Calculated properties

r2SCAN+rVV10//rev-vdW-DF2 run on reaction of adsorbed cyclo[C(C(C)(CH2))CH(O)CHC(C)CHCH] with adsorbed O to adsorbed cyclo[C(C(C)(CH2))CH(O)CC(C)CHCH] and OH on Ru(0001) (remark: the same calculation in rev-vdW-DF2 missed its lab check) finished: activation barrier from the separately adsorbed reactants = 2.31 eV
ωB97X-D3(BJ) run on gaseous TeH(OEt), name: ethoxohydridotellurium finished: Te-H distance (center to ligand) = 1.660 Å, Te-O distance = 1.950 Å, H-Te-O angle = 95 degrees
HSE06 on r2SCAN+rVV10 geometries run on W replacing a host Nb atom at the 180° domain wall lying in the (11-20) plane of ferroelectric LiNbO3 (R3c), on the Y wall with the defect in charge state +1 at (0.5, 0.5, 0.5) of the paraelectric parent's rhombohedral cell, one defect every 82 Å² of wall (remark: not checked against measurements; uncorrected for its images' field, which can attract the wall) finished: barrier for the wall to step through the defect (easier direction) = 0.224 eV, barrier for the wall to step through the defect (harder direction) = 0.225 eV, highest overall climb for the wall to pass the defect (easier direction) = 0.307 eV, highest overall climb for the wall to pass the defect (harder direction) = 0.308 eV
rev-vdW-DF2//r2SCAN+rVV10 run on a-SiO2 with a surface OH coverage of 4.1 per nm², reaction O-H* + Ru(dmpd)2 → O-Ru(dmpd)* + Hdmpd (Ru(dmpd)2 = bis(2,4-dimethylpentadienyl)ruthenium) at a full inhibitor layer of bis(dimethylamino)dimethylsilane (bound by SiMe2(NMe2)2 + H* → SiC4H12N* + C2H7N; 2.1 per nm²), 1.45 nm² supercell (remark: not checked against measurements; one patch of a glass that a learned potential made; the separated products may be too high; the slab has a lower form) finished: reaction energy (from the separated reactants to the separated products) = 1.69 eV
PBE0-D3(BJ)//ωB97X-D3(BJ) run on reaction SnOI(g) + e⁻ → SnO(g) + I⁻(g) (remark: not checked against measurements) finished: thermochemical threshold energy at 0 K = -1.96 eV
r2SCAN on HSE06 geometries run on wurtzite AlN (space group P63mc), interstitial N, charge +1, spin 1, about Cs symmetry finished: net spin on all the Al atoms = 0.14 electrons, net spin on all the N atoms = 1.86 electrons
LAK on r2SCAN geometries run on gallium zinc oxide (amorphous, 1 Ga per 5 Zn), Zn atom (bonded to 4 O at 1.91 to 2.04 Å), quenched sample no. 1, free of defects (remark: such values missed their lab check; a learned potential made the glass) finished: quadrupole coupling C_Q of ⁶⁷Zn = 18.4 MHz
hybrid DFT (HSE06) run on missing O atom with N added, near the boundary of amorphous Al2O3 on amorphous InGaZnO4, at a depth of 5.1 Å in amorphous Al2O3 from interface 1 (remark: one site in one model; shallow levels aren't counted) finished: stable charge with the Fermi level at the VBM of amorphous InGaZnO4 = 1 e, stable charge with the Fermi level at the CBM of amorphous InGaZnO4 = -1 e